Task: estimate the r2SCAN shifted to the HSE06 gap result for Li4BaCu3F12 in Im-3.
Answer: long-wavelength limit of the optical refractive index n_∞ 1.50, ε_inf 2.24, n at 589 nm 1.51, constringence 89, direct absorption onset at α = 1 μm⁻¹ 5.72 eV and theoretical blueshift of the absorption onset from the bandgap 0.16 eV

Task: estimate the DFT-r2SCAN result for SrPd2Si2 in I4/mmm, No. 139.
Answer: bare plasma frequency ω_pl 5.33 eV, √⟨v_F²⟩ 6.14 ×10⁵ m/s, product of resistivity and mean free path 11.2 ×10⁻¹⁶ Ω m², minimum plasma frequency 5.23 eV, maximum plasma frequency 5.53 eV and resistivity scaling figure of merit ρλ for the best axis 10.9 ×10⁻¹⁶ Ω m²